Computed values

According to r2SCAN meta-GGA, Ag2TeS3 in Cc has a RI for light linearly polarised in the direction θ = 9° (from z), φ = 180° (from x) of 2.679, a RI for light linearly polarised in the direction θ = 81° (from z), φ = 0° (from x) of 2.852 and a nb of 2.881.

At the r2SCAN meta-GGA level, orthorhombic ordered Mg0.5Zn0.5Se in Pmn21 shows a refractive index na (E ∥ a) of 2.280, a nb of 2.254 and a n (E ∥ c) of 2.296.

At the r2SCAN meta-GGA level, rhombohedral ordered Mg0.2Cd0.8Te in R3m shows a n (E ⊥ c) of 2.632 and a n (E ∥ c) of 2.607.

At the r2SCAN meta-GGA level, BaGa2O4 in Ama2 shows a refractive index na (E ∥ a) of 1.783, a nb of 1.809 and a n (E ∥ c) of 1.796.

At the r2SCAN meta-GGA level, tetragonal ordered PbZr0.25Ti0.75O3 in I4mm shows a n (E ⊥ c) of 2.456 and a n (E ∥ c) of 2.389.

Experiment gives SnO (P4/nmm) a refractive index of 2.78 (at 589 nm). According to r2SCAN meta-GGA, orthorhombic SnO in Pca21 has a refractive index na (E ∥ a) of 2.488, a nb of 2.466 and a n (E ∥ c) of 2.504.

According to r2SCAN meta-GGA, Cu2MoSe4 in I-42m has a n (E ⊥ c) of 2.994 and a n (E ∥ c) of 2.596.

According to r2SCAN meta-GGA, monoclinic C8H10K4O13 in C2 has a RI for light linearly polarised in the direction θ = 21° (from z), φ = 0° (from x) of 1.508, a RI for light linearly polarised in the direction θ = 69° (from z), φ = 180° (from x) of 1.548 and a nb of 1.551.

At the r2SCAN and r2SCAN+rVV10 level, InGaSnF6 in P3m1 shows a n (E ⊥ c) of 1.801 and a n (E ∥ c) of 1.729.

According to r2SCAN and r2SCAN+rVV10, AsSe2 in C2 has a RI for light linearly polarised in the direction θ = 1° (from z), φ = 0° (from x) of 2.629, a nb of 3.274 and a refractive index na (E ∥ a) of 3.539.

According to r2SCAN meta-GGA, hexagonal La3CuSiSe7 in P63 has a n (E ⊥ c) of 2.772 and a n (E ∥ c) of 2.711.

At the r2SCAN and r2SCAN+rVV10 level, monoclinic InAl2As3 in Cc shows a RI for light linearly polarised in the direction θ = 39° (from z), φ = 180° (from x) of 3.021, a nb of 3.035 and a RI for light linearly polarised in the direction θ = 51° (from z), φ = 0° (from x) of 3.046.

At the r2SCAN and r2SCAN+rVV10 level, monoclinic ordered ZnTe0.5Se0.5 in Cm shows a RI for light linearly polarised in the direction θ = 4° (from z), φ = 0° (from x) of 2.678, a nb of 2.684 and a RI for light linearly polarised in the direction θ = 86° (from z), φ = 180° (from x) of 2.685.

According to r2SCAN meta-GGA, tetragonal ZnAl2Te4 in P-42m has a n (E ⊥ c) of 2.721 and a n (E ∥ c) of 2.731.

According to r2SCAN meta-GGA, tetragonal BeCdSn2P4 in I-4 has a n (E ⊥ c) of 3.215 and a n (E ∥ c) of 3.222.

According to r2SCAN meta-GGA, hexagonal SrGaAsO in P63mc has a n (E ⊥ c) of 2.853 and a n (E ∥ c) of 2.183.